Calculated properties

compound & symmetry & system & experimental value & functional & remark & result \\
\hline
HfPtS4 & P2/m & -1.5% axial strain in the [001] direction & - & GW (G0W0@PBE) & doubtful: the step to a band edge, which was taken from another method's bands, may not hold here & calculated band-gap energy 1.38 eV \\
rock-salt TiN & Fm-3m & - & a = 4.225 Å (NaCl type (B1)), density = 5.43 g/cm³ (theoretical (fully dense) value) & DFT-PBEsol & - & lattice parameter a 4.206 angstrom; D_calc 5.522 g/cm³; avg. NN distance rNN 2.103 angstrom \\
GaAl2P2As & Imm2 & - & - & DFT-r2SCAN & - & calculated Eg^dir 1.960 eV \\
alpha-GaPO4 & P3121 & -1% biaxial strain in the (0001) plane & unstrained GaPO4 (α-quartz homeotype, P3121): density = 3.57 g/cm³ (single crystal, 298 K); unstrained GaPO4 (α-quartz structure, P3121): a = 4.874, c = 11.033 Å (173 K, diffraction) & DFT-PBE & - & lattice parameter a 4.960 angstrom; unit-cell edge length c 11.31 angstrom; D_calc 3.404 g/cm³; avg. NN distance rNN 1.595 angstrom; shortest Ga–neighbor distance in the first coordination shell 1.838 angstrom; distance from gallium to the furthest atom in its first coordination sphere 1.848 angstrom \\
RhCuAl & Pmmm & - & - & MACE-MPA-0 (machine-learned potential) & - & E_f 0.05 eV atom⁻¹ \\
PtNiSi2 & Pmn21 & +3.38% shear strain between [010] and [100] & - & SevenNet-0 (machine-learned potential) & - & energy relative to the unstrained structure 2.293 meV atom⁻¹; shear component of the stress tensor 1.569 GPa \\
VSeTe & P-3m1 & P-3m1 order with 25% unlike pairs & - & PBE+D3(BJ) & - & density of states N(E) averaged over approximately EF ± 0.4 eV 0.532 states/eV per atom; spin polarization around the Fermi energy -21.66 %; largest local spin magnetic moment μ_spin 0.869 μ_B; energy difference ΔE with respect to the P-6m2 arrangement having 30% dissimilar-atom pairs -19.74 meV atom⁻¹ \\
Pt4GeV & P-6m2 & -1.2% (0001) biaxial strain & - & DFT-r2SCAN & - & lattice parameter a 4.302 angstrom; unit-cell edge length c 5.604 angstrom; D_calc 16.71 g/cm³; avg. NN distance rNN 2.563 angstrom; shortest V–neighbor distance in the first coordination shell 2.484 angstrom; distance from vanadium to the furthest atom in its first coordination sphere 2.832 angstrom \\
B4N3P & Cm & -0.75% biaxial strain in the (001) plane & - & DFT-PBEsol & - & calculated Eg^dir 1.722 eV \\
BaFe2P2I2 & Immm & spin-restricted & - & DFT (LDA) & - & calculated band-gap energy 0.00 eV \\
InAgCu2 & P-3m1 & - & - & DFT-PBEsol & - & lowest q = 0 optical phonon frequency ν_opt (minus sign if imaginary) 67.09 cm⁻¹ \\
TiW5 & Cmmm & - & - & SevenNet-l3i5 (machine-learned potential) & - & E_f -0.06 eV atom⁻¹ \\
ordered YSc0.5Ga0.5N2 & R-3m & - & - & DFT-PBE & - & incompressibility 172 GPa \\
Ga2Al3Sb4As & Imm2 & - & - & DFT-r2SCAN & - & calculated Eg^dir 0.855 eV \\
Co2NiAl & I4/mmm & - & - & EAM (force field) & - & cell volume per atom 12.3 Å^3/atom \\
InTlAlAs3 & Cm & - & - & PET-OMat-S (machine-learned potential) & - & GH 26.33 GPa; isotropic Young's modulus in the Voigt–Reuss–Hill (VRH) scheme 67.10 GPa; VRH Poisson's ratio 0.274; longitudinal sound velocity vl (polycrystalline) 3.880 km s⁻¹; speed of sound (shear waves, polycrystal) 2.164 km s⁻¹; Debye temperature derived from elastic moduli 235.9 K \\